{"compound": "FeSi-type RuSi", "space_group": "P213", "system": "(001) surface, 7.1 Å film", "method": "PBE", "workfunction [eV]": 4.7}
{"compound": "CsCl-type MgRh", "space_group": "Pm-3m", "system": "(110) surface, 13.1 Å thick film", "method": "revPBE", "workfunction [eV]": 4.1}
{"compound": "GeSiTi", "space_group": "Fdd2", "system": "(010) surface, 10.7 Å thick film", "method": "LDA", "workfunction [eV]": 4.1}
{"compound": "ZrWC2", "space_group": "P-6m2", "system": "(11-20) surface, 6.1 Å film", "method": "r2SCAN", "workfunction [eV]": 3.5}